Calculated properties

SrPbLa2Ni2Ru2O12 (R3), temperature: 1600; PET-OMat corrected by r2SCAN, by classical dynamics; linear thermal expansivity α averaged over 300–1600 K in molecular dynamics with a DFT-corrected ML force field: 13.6 ppm/K